[a collision-limit estimate on ωB97M(2)//PBE0-D3(BJ) with Lindemann falloff] gas-phase reaction Rh(EtCp)(cod) → Rh(cyclo[C(CH2)CHCHCHCH])(cod) + CH3, cod: 1,5-cyclooctadiene (remark: not checked against measurements): log10 of an upper bound on the rate constant in s⁻¹ (300 °C, in 100 Pa of N2) = -11.7
[r2SCAN+rVV10] amorphous HfO2 surface bearing 6.7 OH groups per nm², reaction [C2F3O2]* + HfCp(NMe2)3 → NMe2* + [C2F3O2]Hf(C5H5)(NMe2)2* (HfCp(NMe2)3 = (cyclopentadienyl)tris(dimethylamido)hafnium) at a full inhibitor layer of CF3COOH (bound by CF3COOH + OH* → C2O2F3* + H2O; 4.2 per nm²), 1.19 nm² cell (remark: an unconfirmed saddle; one patch of a glass that a learned potential made): reacting Hf-O distance at the transition state (shorter of two) = 2.57 Å, reacting Hf-O distance at the transition state (longer of two) = 2.69 Å, reacting N-Hf distance at the transition state (shorter of two) = 2.37 Å, reacting N-Hf distance at the transition state (longer of two) = 2.37 Å
[RPBE ΔSCF on r2SCAN+rVV10 geometries] bare (110)-oriented molybdenum surface, Ru atom (in O2Ru; bonded to 2 O, and to 4 Mo of the surface) of reacted RuO4 (split into ORu (on Mo) and 3 × O (on Mo)), coverage 0.89 per nm² (remark: its lab check passed, but had no case like this; its calibration, in a metal, may not carry over; other products may be lower; less sure for a transition metal in a compound): core-level Ru 3d5/2 binding energy (from the Fermi level, calibrated to one measured line) = 279.24 eV
[transition-state theory on ωB97M-V//PBE0-D3(BJ)] gas-phase reaction Si(iPr)4 → SiH(iPr)3 + propene (remark: not checked against measurements): log10 of the high-pressure rate constant in s⁻¹ (200 °C) = -26.7, log10 of the high-pressure rate constant in s⁻¹ (300 °C) = -19.6, log10 of the high-pressure rate constant in s⁻¹ (400 °C) = -14.6
[rev-vdW-DF2] reaction Mo((CH3)3CN)2(N(CH3)2)2* → Mo((CH3)3CN)(N(CH3)2)2* + (CH3)3CN* on Si-terminated hexagonal MoSi2(10-11) (remark: this method puts whole depositions too far uphill): reaction energy (each species adsorbed separately) = -1.47 eV
[RPBE] Cu_6 on clean RuAl(110), lowest form found, unreacted with the surface (remark: the same calculation in r2SCAN+rVV10 missed its lab check): binding energy per atom against isolated adatoms (positive if bound) = 0.27 eV, energy to detach one atom as an isolated adatom = 0.42 eV, energy per atom relative to the bulk metal = 0.09 eV, binding energy per atom against free atoms (positive if bound) = 2.95 eV, energy to split into adsorbed clusters of 4 and 2 atoms = 0.58 eV, energy to split into adsorbed clusters of 3 and 3 atoms = 0.76 eV
[RPBE on rescaled rev-vdW-DF2 geometries] oxygen outdiffusion at the rhodium (111) surface, 1.8 O atoms/nm², from its most stable site up to 2.15 Å deep to that on the surface: overall barrier (without zero-point energy) = 0.45 eV
[transition-state theory on HSE06-D3(BJ)//r2SCAN+rVV10] (101)-oriented α-cristobalite SiO2 with 4.9 single surface silanol groups per square nanometer, etch step (*O)3SiCl + H2O(g) → (*O)3Si(OH) + HCl(g) (H2O replacing Cl), 1.63 nm² cell (remark: r2SCAN+rVV10 missed its lab check on barriers; a higher saddle may lie on the way): log10 of the rate of crossing the barrier in s⁻¹ (from the gas at 1 Torr, per free site, 250 °C) = -2.7, log10 of the rate of crossing the barrier in s⁻¹ (from the gas at 1 Torr, per free site, 600 °C) = -0.9, log10 of the rate constant of crossing the barrier in s⁻¹ (from the adsorbed state, 25 °C) = -6.4, log10 of the rate constant of crossing the barrier in s⁻¹ (from the adsorbed state, 250 °C) = 1.5, log10 of the rate constant of crossing the barrier in s⁻¹ (from the adsorbed state, 600 °C) = 5.7
[r2SCAN with HSE06 band edges + a polaron self-interaction correction] ordered Hf0.5Zr0.5O2 [P-1], Y_Hf defect, an ordered alloy (remark: a charge may not be stable; this method missed its lab check on levels): zero phonon line (electron capture at charge 0) = 4.66 eV, relaxation energy (electron capture at charge 0) = 1.03 eV, mean phonon energy (electron capture at charge 0) = 51 meV, lower bound on the Huang Rhys factor (electron capture at charge 0) = 20.4, classical barrier to nonradiative capture (electron capture at charge 0) = 3.20 eV, emission width at 300 K (electron capture at charge 0) = 0.62 eV
[optB88-vdW//rev-vdW-DF2] the reaction SiBr2Cl2* → SiBr2Cl* + Cl* on Si-terminated Mo5Si3(110) (remark: not checked against measurements): reaction energy (each species adsorbed separately) = -1.60 eV
[DFT-r2SCAN] amorphous InGaZnO4 (cooled at 3 K/ps), Zn atom (bonded to 4 O; 3.68 Å from the defect) at an O vacancy (charge +2; the missing O was bonded to 3 In and 1 Zn; nearest metals In at 2.2 Å, In at 2.3 Å, In at 2.6 Å, Zn at 2.7 Å and Ga at 3.1 Å) (remark: not checked against measurements; a learned potential made the glass; without the cell's charged background, about 0.2 eV higher per unit of positive charge; with the core hole its sign may differ): initial-state Zn 1s binding-energy shift (relative to its element's mean in the defect-free film) = 0.30 eV, initial-state Zn 1s binding-energy shift (relative to the same atom without the defect) = 0.12 eV
[rev-vdW-DF2] bare W(110), ordered monolayer of the alkyne C20H38 (R-C≡CH → RCC* + ½ H2, R = octadecyl), 4.72 molecules per nm², 1 per cell (remark: this kind of calculation missed its lab check; such changes were mostly too negative): change in work function on coating = -1.14 eV